When a neutral v_Si center (site 2 of 3) in Sn2Si3Ge5 (Cm, monoclinic) (30-atom cell, μi = μi(pure element)) is calculated with GGA-PBE (remark: doubtful), the formation enthalpy is 1.07 eV.